First-principles data

When Sr2TiMnO6 (strontium titanium manganese oxide) (P4/mmm, tetragonal) is calculated with SevenNet-l3i5+D3(BJ) (machine-learned potential) (remark: not the ground state), the Voigt–Reuss–Hill shear modulus is 91.29 GPa, the E_VRH is 223.5 GPa, the elastic stiffness c11 is 270.1 GPa, the elastic stiffness c12 is 64.08 GPa, the elastic stiffness c13 is 76.14 GPa and the elastic stiffness c33 is 242.1 GPa.
When CsRb2TaO8 (cesium rubidium tantalum oxide) (I-42m, tetragonal) is calculated with LDA, the E_f is -1.72 eV/atom.